{"compound": "TaN", "space_group": "P-62m, No. 189", "system": "He_{i} migration, highest-energy TS for 3D migration, He coordination: 2 Ta + 2 N", "method": "r2SCAN", "lower local-mode energy ħω_⊥ of helium transverse to the path (frozen host) [meV]": 89, "vibrational quantum of He for the higher of two modes orthogonal to the reaction coordinate (rigid host) [meV]": 195}